intermetallic Ba2Zn4AlSn3 [C222, orthorhombic], copper on the zinc site (Cu_Zn) (site 2 of 3), 1/12 substitution
functional: SOGGA
N(E) within ~0.4 eV of EF: 0.322 states/eV per atom

rock-salt HfC [Fm-3m], Zn substituting for Hf, 1 in 16
functional: HSE06 hybrid DFT
N(E) within ~0.4 eV of EF: 0.181 states/eV per atom

MnAuZn2 [I-4m2]
functional: r2SCAN meta-GGA
N(E) within ~0.4 eV of EF: 0.341 states/eV per atom
spin polarization ratio near the Fermi energy: -22.77 %
largest atomic spin magnetic moment: 4.063 μB

Zr2CuAs4 [P-4m2], neutral As vacancy (site 2 of 3), 28-atom cell
functional: SG4
N(E) within ~0.4 eV of EF: 0.279 states/eV per atom

titanium tantalum oxide TiTaO4 [P2/c, monoclinic]
functional: optB88-vdW
N(E) within ~0.4 eV of EF: 0.484 states/eV per atom
spin polarization ratio near the Fermi energy: 66.42 %
largest atomic spin magnetic moment: 0.736 μB

TaZrS4 [P2/m], neutral Ta interstitial, 24-atom cell
functional: rVV10
N(E) within ~0.4 eV of EF: 0.519 states/eV per atom

LaZnAl2Si [I4mm], neutral La-on-Al antisite, 25-atom cell
functional: AM05
N(E) within ~0.4 eV of EF: 0.482 states/eV per atom

famatinite Cu3SbS4, zirconium on the antimony site (Zr_Sb), 1/4 substitution
functional: r²SCAN+SOC
N(E) within ~0.4 eV of EF: 0.383 states/eV per atom